Calculated properties

crystal, symmetry, case, functional, remark, result
CsCuC2, P42/mmc, -, hybrid DFT (HSE06), -, high-frequency dielectric constant 3.06; RI 1.75; birefringence 0.215; reflectance R (hν < E_g) 0.074; electronic contribution to the polarizability 10.9 Å³ per formula unit
beta-TeI, C2/m, at 300 K, r2SCAN+rVV10, -, median v_g of heat-carrying phonons along the direction of lowest κ 0.80 km s⁻¹; median lifetime of heat-carrying phonons along the direction of lowest thermal conductivity 15 ps
CaGeO3 wollastonite, #2, -, DFT (r2SCAN), -, Fröhlich α (electrons) 2.14; E_b (electron polaron) 139 meV; electron-polaron mass m_pol 0.70 m0; Fröhlich coupling constant α for holes 9.65; mean longitudinal optical phonon energy 63 meV
GaMnMgO4, #91, -, r2SCAN+U and HSE06, -, highest polar longitudinal optical phonon frequency 763 cm^-1
Ba4Zn3F14, P-62m, -, DFT (r2SCAN), -, phonon frequency ω of the mode with the highest Raman intensity 177 cm^-1; strongest Raman peak area as % of total spectral area 21; Raman efficiency dS/dΩ of the most intense line 12 ×10⁻⁹ per cm per sr; Raman efficiency summed over all modes 56 ×10⁻⁹ per cm per sr; mean optical dielectric constant 2.41
SnScCo2O6, #146, -, r2SCAN+U, without LO-TO splitting, maximum zone-center phonon frequency (no LO-TO splitting) 675 cm^-1
Pb2VO2F5, P-1, -, DFT (r2SCAN), -, 1D u_rms(Pb) at 298 K 0.119 Å; 1D u_rms(V) at 298 K 0.103 Å; 1D u_rms(O) at 298 K 0.140 Å; 1D u_rms(F) at 298 K 0.134 Å
V2S3, P-1, at 300 K, DFT (r2SCAN), -, median free path ℓ of the phonons that carry heat 9.7 nm; thermal-conductivity-weighted median phonon group velocity 3.3 km s⁻¹; thermal-conductivity-weighted median phonon lifetime 2.9 ps
SnTiBa2O6, #225, evaluated at temperature T = 600 K, DFT (r2SCAN), -, upper cut-off frequency enclosing 50% of the integrated spectral thermal conductivity κ(ω) for 100 nm grains 93 cm^-1; upper cut-off frequency enclosing 90% of the integrated spectral thermal conductivity κ(ω) for 100 nm grains 313 cm^-1
RhPSe, #198, -, hybrid DFT (HSE06), -, high-frequency dielectric constant 15.5; RI 3.94; birefringence 0.000; reflectance R (hν < E_g) 0.354; electronic contribution to the polarizability 9.78 Å³ per formula unit
GaPtO4, #109, evaluated at temperature T = 600 K, DFT (r2SCAN), -, phonon thermal conductivity in the a direction inside one 100 nm grain 6.8 W/(m·K); lattice contribution to the thermal conductivity along b within one grain of size 100 nm 6.8 W/(m·K); κ_L along c in a single 100 nm grain 7.7 W/(m·K)
RhAgGeS4, #74, -, DFT (r2SCAN), -, calculated E_gap 0.99 eV